DFT-r2SCAN predicts that interstitial oxygen near the interface between amorphous HfO<sub>2</sub> and the underlying amorphous In<sub>2</sub>O<sub>3</sub> (charge-dependent bonding (+2: 1 In + 2 O, -2: 4 In), 6.8 Å within a-In<sub>2</sub>O<sub>3</sub> from interface 1) (remark: one site in one model; a metastable level in HSE06; the glass itself may hold the carrier; the defect moves or rebonds away from this site; the same calculation in HSE06 missed its lab check) has a transition level above valence band of amorphous In2O3 (+1/0) of 0.47 eV.